Simulation summary

With PET-OMat-S (machine-learned potential), we obtain for Ni4TiAl3 (Im-3m) a bulk modulus of 156 GPa. In the lab, LiBr (Fm-3m) shows a bulk modulus of 23.5 GPa (ultrasonic). With r2SCAN+D3(BJ), we obtain for wurtzite LiBr a bulk modulus of 23 GPa. When unstrained GaP (zincblende, F-43m) is measured, the bulk modulus is 87.4 GPa (EXAFS). Calculations on GaP (lattice fixed to that of InP) with GFN1-xTB (tight binding) yield a bulk modulus of 30 GPa. With GFN1-xTB (tight binding), we obtain for ordered Sn0.25Si0.75C (P3m1) a bulk modulus of 198 GPa. Calculations on HfNb2CN2 (P3m1) with PET-OMAD-S (machine-learned potential) yield a bulk modulus of 265 GPa. With SevenNet-0 (machine-learned potential), we obtain for zinc-blende SiGe (F-43m) a bulk modulus of 77 GPa. With SevenNet-l3i5 (machine-learned potential), we obtain for OsRh3B8 (Amm2) a bulk modulus of 283 GPa. With MACE-MPA-0 (machine-learned potential), we obtain for TiNbCN (P4/mmm) a bulk modulus of 303 GPa.